Cd4PbS3Se2 (Imm2)
functional: DFT (LDA)
conduction-band effective mass: 0.68 m₀

triclinic Ba₂HfZrSi₂O₁₀ (P1̄, #2)
functional: vdW-DF
conduction-band effective mass: 1.44 m₀

cubic Cs₂NaAlF₆ (Fm3̄m, #225)
functional: mBJ
conduction-band effective mass: 0.77 m₀

rhombohedral HgPb₃S₃Se (R3m, #160)
functional: DFT-PBEsol
remark: doubtful
conduction-band effective mass: 0.22 m₀

rhombohedral BiAlF₆ (R3̄, #148)
functional: DFT-PBEsol
conduction-band effective mass: 0.97 m₀

hexagonal RbAcS₂ (P6₃/mmc, #194)
functional: r2SCAN+D4
conduction-band effective mass: 0.64 m₀

Ba3Hf2ZrO9 (Cmmm)
functional: DFT (r2SCAN)
conduction-band effective mass: 0.51 m₀

Mg2CdZnSeS3 (Pm)
functional: DFT (r2SCAN)
conduction-band effective mass: 0.22 m₀